Simulation summary

monoclinic AgHg2LuSe2S2 (Cm, no. 8) / r2SCAN meta-GGA / lowest optical phonon at the zone centre (negative if imaginary) 18.16 cm⁻¹
cubic Mg-Pd-Cu-Ga compound MgPdCuGa (F-43m, no. 216) / BLYP / lowest optical phonon at the zone centre (negative if imaginary) 91.60 cm⁻¹
tetragonal hafnium zirconium ruthenium phosphide HfZrRu2P2 (P-4m2, no. 115) / GGA-PBEsol / lowest optical phonon at the zone centre (negative if imaginary) 56.31 cm⁻¹
tetragonal Zr2GeAsTe2 (P-4m2, no. 115) / HSE06+D3(BJ) / lowest optical phonon at the zone centre (negative if imaginary) 107.0 cm⁻¹
CuZr2 (C2/m), at 7.5 GPa / GGA-PBEsol / lowest optical phonon at the zone centre (negative if imaginary) 94.79 cm⁻¹
orthorhombic Cd2Hg3S3Se2 (Imm2, no. 44), -2.4% equibiaxial strain in (001) / Stillinger-Weber (force field) / lowest optical phonon at the zone centre (negative if imaginary) 43.31 cm⁻¹
W2Si3C5 (R3m) / GGA-PBEsol / lowest optical phonon at the zone centre (negative if imaginary) 58.64 cm⁻¹
orthorhombic lanthanum bismuth aluminum oxide LaBiAl2O6 (Imm2, no. 44), -3% [100] uniaxial strain / GGA-PBEsol (remark: doubtful: this method may have relaxed the cell to another structure than the given one) / lowest optical phonon at the zone centre (negative if imaginary) 54.46 cm⁻¹
orthorhombic In4AlAs2Sb3 (Imm2, no. 44) / r2SCAN meta-GGA / lowest optical phonon at the zone centre (negative if imaginary) 35.59 cm⁻¹ / mean lattice thermal conductivity at 300 K 9.348 W/(m K) / mean lattice thermal conductivity at 300 K with a single isotope of each element 9.380 W/(m K)
orthorhombic W-Ru-Al compound W2Ru3Al3 (Amm2, no. 38) / GGA-PBEsol / lowest optical phonon at the zone centre (negative if imaginary) 68.65 cm⁻¹
tetragonal YAsO4 (I41/a, no. 88), same cell size and shape as ScAsO4 / GGA-PBEsol / lowest optical phonon at the zone centre (negative if imaginary) 150.2 cm⁻¹
rhombohedral Mg2AsH (R-3m, no. 166) / HSE06 hybrid DFT / lowest optical phonon at the zone centre (negative if imaginary) -426.4 cm⁻¹
tetragonal AcSBr (P4/nmm, no. 129), uniaxially strained by +2.4% along [001], zero transverse strain / GGA-PBEsol / lowest optical phonon at the zone centre (negative if imaginary) 60.06 cm⁻¹ / mean electronic relative permittivity 4.947 / long-wavelength refractive index (mean over directions) 2.224 / birefringence (extraordinary less ordinary index) -0.091
tetragonal Cu-Sn compound Cu3Sn (I4/mmm, no. 139) / DFT-LDA / lowest optical phonon at the zone centre (negative if imaginary) 109.9 cm⁻¹
chalcopyrite CuGaS2, +1.5% equibiaxial strain in (001) / DFT-LDA / lowest optical phonon at the zone centre (negative if imaginary) 88.03 cm⁻¹
tetragonal B2NP (P-4m2, no. 115) / HSE06 hybrid DFT / lowest optical phonon at the zone centre (negative if imaginary) 269.6 cm⁻¹
rhombohedral lithium silver chloride Li3AgCl4 (R3m, no. 160), -1% equibiaxial strain in (0001) / r2SCAN meta-GGA / lowest optical phonon at the zone centre (negative if imaginary) 20.49 cm⁻¹ / mean electronic relative permittivity 2.685 / long-wavelength refractive index (mean over directions) 1.639 / birefringence (extraordinary less ordinary index) 0.005
CaGa2SiN4 (I-42m) / r2SCAN meta-GGA / lowest optical phonon at the zone centre (negative if imaginary) 199.2 cm⁻¹ / mean electronic relative permittivity 5.341 / long-wavelength refractive index (mean over directions) 2.311 / birefringence (extraordinary less ordinary index) -0.053
orthorhombic strontium calcium sulfide SrCa3S4 (Cmmm, no. 65) / BEEF-vdW / lowest optical phonon at the zone centre (negative if imaginary) 104.8 cm⁻¹
rhombohedral scandium zinc tin oxide Sc2ZnSnO6 (R3, no. 146), -2% [0001] uniaxial strain / r2SCAN meta-GGA / lowest optical phonon at the zone centre (negative if imaginary) 123.4 cm⁻¹ / mean electronic relative permittivity 4.301 / long-wavelength refractive index (mean over directions) 2.074 / birefringence (extraordinary less ordinary index) -0.073
monoclinic SnGeS2 (Pm, no. 6) / r2SCAN+rVV10 / lowest optical phonon at the zone centre (negative if imaginary) 80.24 cm⁻¹ / mean lattice thermal conductivity at 300 K 2.719 W/(m K) / mean lattice thermal conductivity at 300 K with a single isotope of each element 2.768 W/(m K)
NiPtH6 (R-3) / SevenNet-l3i5 (machine-learned potential) / lowest optical phonon at the zone centre (negative if imaginary) -521.7 cm⁻¹
rhombohedral palladium lead fluoride PdPbF6 (R-3, no. 148) / GGA-PBEsol / lowest optical phonon at the zone centre (negative if imaginary) 87.41 cm⁻¹ / mean electronic relative permittivity 3.940 / long-wavelength refractive index (mean over directions) 1.985
monoclinic Au2ZnIn2Se4S (Cm, no. 8) / r2SCAN meta-GGA (remark: doubtful: this method may have relaxed the cell to another structure than the given one) / lowest optical phonon at the zone centre (negative if imaginary) 27.39 cm⁻¹
monoclinic Ge2TiCl8 (C2/m, no. 12) / DFT-LDA / lowest optical phonon at the zone centre (negative if imaginary) -29.45 cm⁻¹
trigonal In4N3As (P3m1, no. 156), -3.6% [0001] uniaxial strain / PET-OMat-S (machine-learned potential) / lowest optical phonon at the zone centre (negative if imaginary) 36.74 cm⁻¹
monoclinic SO3 (P21/c, no. 14), +2.25% biaxial strain parallel to (001), zero out-of-plane strain / SevenNet-l3i5+D3(BJ) (machine-learned potential) / lowest optical phonon at the zone centre (negative if imaginary) 36.23 cm⁻¹
Sc2O3 (P63/mmc), on the lattice of In2O3 / r2SCAN meta-GGA (remark: doubtful: two programs disagree under PBEsol) / lowest optical phonon at the zone centre (negative if imaginary) 51.13 cm⁻¹
monoclinic Zn2SnSeS3 (Cm, no. 8) / GGA-PBEsol / lowest optical phonon at the zone centre (negative if imaginary) 83.36 cm⁻¹ / mean electronic relative permittivity 7.138 / long-wavelength refractive index (mean over directions) 2.672
rhombohedral In3BPSb3 (R3m, no. 160), same cell size and shape as In3BAsSb3 / PET-OMat-S (machine-learned potential) / lowest optical phonon at the zone centre (negative if imaginary) 24.09 cm⁻¹
tetragonal ScMnAsO (P4/nmm, no. 129), +1% equibiaxial strain in (001) / HISS / lowest optical phonon at the zone centre (negative if imaginary) -34.33 cm⁻¹
tetragonal Ta-Nb-Mo compound TaNb2Mo5 (I4/mmm, no. 139), -1.5% biaxial strain parallel to (001), zero out-of-plane strain / GGA-PBEsol / lowest optical phonon at the zone centre (negative if imaginary) 139.0 cm⁻¹